W_6/m-WO3(001) (clean surface), lowest form found, unreacted with the surface; DFT-PBEsol (remark: the same calculation in r2SCAN+rVV10 missed its lab check; rests on an intact structure that is metastable against reacting with the surface); ΔE per atom relative to bulk metal 2.11 eV; E_bind per atom, free-atom reference (positive = stable) 7.03 eV; fragmentation energy into adsorbed clusters of 3 and 3 atoms -0.34 eV
cluster of 3 rhenium atoms on hydroxylated monoclinic HfO2(-111) with terminal and bridging OH densities of 2.3 and 2.3 per nm², lowest form found, including any reaction with the surface; r2SCAN+rVV10 (remark: this method missed its lab check; it reacts with the surface, and a lower structure may well be missing); ΔE per atom relative to bulk metal 3.37 eV; E_bind per atom, free-atom reference (positive = stable) 4.59 eV